Computed values

At the WC level, SrCaF2 in R-3m (remark: doubtful) shows a mean Fermi velocity of 2.742 10⁵ m/s. At the GAM level, Mn3Ru in Pm-3m (remark: doubtful) shows a mean Fermi velocity of 3.110 10⁵ m/s, a shear modulus (Hill average) of 157.9 GPa, a Young's modulus (Hill average) of 395.7 GPa, an elastic constant C11 of 396.3 GPa, an elastic constant C12 of 202.7 GPa and an elastic constant C44 of 219.1 GPa. According to rVV10, NiAs-type TiSe (under biaxial strain of -2% in the (11-20) plane) (remark: doubtful) has a mean Fermi velocity of 2.218 10⁵ m/s. At the WC level, Au₂SbTe in #187 (at the lattice parameters of Cu₂SbTe) (remark: doubtful) shows a mean Fermi velocity of 11.25 10⁵ m/s. According to HSE06, CaLa₂Ru in #123 (remark: doubtful) has a mean Fermi velocity of 3.372 10⁵ m/s. According to BEEF-vdW, TaAu in #129 has a mean Fermi velocity of 4.931 10⁵ m/s. According to LDA, V₂MoRu in #225 (remark: doubtful) has a mean Fermi velocity of 3.059 10⁵ m/s. According to rev-vdW-DF2, Ca₂PtB in #160 (remark: doubtful) has a mean Fermi velocity of 3.419 10⁵ m/s. According to SOGGA, ZrGa₂ in #191 (+1.5% [0001]/[11-20] shear strain) (remark: doubtful) has a mean Fermi velocity of 4.957 10⁵ m/s. At the WC level, TaPd₂Zn in #123 (remark: doubtful) shows a mean Fermi velocity of 5.492 10⁵ m/s. At the r²SCAN level, Rh3Zn in P4/mmm (remark: doubtful) shows a mean Fermi velocity of 3.227 10⁵ m/s. According to SCAN, ScIn₂Al in #123 (at the lattice parameters of YIn₂Al) (remark: doubtful) has a mean Fermi velocity of 6.061 10⁵ m/s. According to WC, HfTi₂Ga in #123 (remark: doubtful) has a mean Fermi velocity of 2.316 10⁵ m/s. At the r2SCAN+rVV10 level, TaNi₂Al in #123 (remark: doubtful) shows a mean Fermi velocity of 4.419 10⁵ m/s. At the WC level, orthorhombic VIr shows a mean Fermi velocity of 2.797 10⁵ m/s. At the optB86b-vdW level, Zr₃Zn in #47 (remark: doubtful) shows a mean Fermi velocity of 2.743 10⁵ m/s. According to GGA-PBEsol, Ba₂AuCu in #123 (remark: doubtful) has a mean Fermi velocity of 4.106 10⁵ m/s. At the PBEsol+SOC level, Au₂AgZn in #123 (remark: doubtful) shows a mean Fermi velocity of 10.39 10⁵ m/s. According to r²SCAN, Lu₂PtPd in #225 (remark: doubtful) has a mean Fermi velocity of 7.871 10⁵ m/s. According to HSE06, MgZr₃ in #139 (remark: doubtful) has a mean Fermi velocity of 2.781 10⁵ m/s. According to rMS-RPBEl, LaYSn₂ in #123 (remark: doubtful) has a mean Fermi velocity of 3.028 10⁵ m/s. According to r²SCAN, AgMg2Ga in R3m has a mean Fermi velocity of 8.919 10⁵ m/s. According to MS-B86bl, TiIr in Pm-3m (remark: doubtful) has a mean Fermi velocity of 3.018 10⁵ m/s. At the AM05 level, InMg in P4/mmm (remark: doubtful) shows a mean Fermi velocity of 13.05 10⁵ m/s. According to MS2, CaRhP in #187 has a mean Fermi velocity of 4.830 10⁵ m/s. At the HISS+SOC level, beta″-MgAl₃ (remark: doubtful) shows a mean Fermi velocity of 15.31 10⁵ m/s. At the r2SCAN+rVV10 level, WZn in #11 (remark: doubtful) shows a mean Fermi velocity of 5.175 10⁵ m/s. According to r2SCAN+rVV10, Ag3Cu in P4/mmm (remark: doubtful) has a mean Fermi velocity of 10.48 10⁵ m/s. According to HSEsol, LaSbAs in #187 (remark: doubtful) has a mean Fermi velocity of 8.308 10⁵ m/s. At the HSE06 level, SrLa in #164 (at the lattice parameters of CaLa) (remark: doubtful) shows a mean Fermi velocity of 2.843 10⁵ m/s. At the rSCAN level, W₂IrRh in #65 (remark: doubtful) shows a mean Fermi velocity of 6.962 10⁵ m/s. At the r²SCAN level, ZrS in #129 (under biaxial strain of +1.6% in the (110) plane) (remark: doubtful) shows a mean Fermi velocity of 4.617 10⁵ m/s.